- Ba-Cu-Zn compound BaCuZn₂ (R3̄m): DFT-LDA atomic volume 21.7 Å³ per atom